Simulation summary

Calculations on the (101) surface of CoAuSn4 (P4/mmm) (film thickness 14.8 Å) with r2SCAN+rVV10 yield an electron work function of 4.4 eV.

With PBEsol+D3(BJ), we obtain for the (001) surface of MgLa2 (Cmcm) (film thickness 5.7 Å) (remark: doubtful: the cells may differ in a second way, such as a distortion that only some of them made, so their differences needn't come from the stated change) an electron work function of 3.2 eV.

Calculations on the (010) surface of Nb3B4 (Immm) (4.9 Å film) with r2SCAN+rVV10 yield an electron work function of 4.5 eV. In the lab, Nb3B4 (Immm) shows a work function of 3.88 eV (extrapolated to 0 K from linear high-temperature dependence).

With HSE06, we obtain for the (100) surface of Au2Ag3Cu2 (Cmmm) (10.2 Å film) an electron work function of 4.3 eV.

Calculations on Ca substituting for K in a sheet of KOsOCl4 (1 in 4) with PBEsol yield an electron work function of 6.6 eV.

Calculations on the (110) surface of Nb2Au3 (I4/mmm) (film thickness 8.1 Å) with PBEsol yield an electron work function of 4.6 eV.

Calculations on the (11-20) surface of SrPdP (P6_3/mmc) (film thickness 10.2 Å) with r2SCAN+SOC yield an electron work function of 3.6 eV.

With LDA, we obtain for the (110) surface of CoAg3Zn4 (P4/mmm) (film thickness 10.1 Å) an electron work function of 4.5 eV.

Calculations on the (110) surface of Nb5Se4 (I4/m) (film thickness 13.9 Å) with HSE03 yield an electron work function of 3.8 eV.

Calculations on the (10-10) surface of AuCu2Sn3 (P-3m1) (3.6 Å film) with r2SCAN yield an electron work function of 4.5 eV.

Calculations on the (11-20) surface of NbInS2 (P-6m2) (film thickness 9.8 Å) with HSE12s yield an electron work function of 4.3 eV.

Calculations on the (11-20) surface of MnHgTe2 (R-3m) (film thickness 7.6 Å) with PBEsol yield an electron work function of 4.5 eV.